Calculated properties

Within r2SCAN with HSE06 band edges, the Re/InGaP2(110) metal-semiconductor junction (remark: this method failed a lab check: a barrier's change between two contacts on one III–V crystal; this method failed a lab check: a barrier's change between two nitrides or other such compounds on Si or Ge) is found to have a Schottky barrier Φn of 0.400 eV and a Schottky barrier Φp of 1.33 eV.
P6/mmm MgB2(10-11) on R3c BiFeO3(11-20) was studied in r2SCAN+rVV10 with HSE06 band edges (remark: this method failed a lab check: a barrier's change between two metals on one substrate), where its Schottky barrier Φn equals 0.803 eV and its Schottky barrier Φp equals 2.58 eV.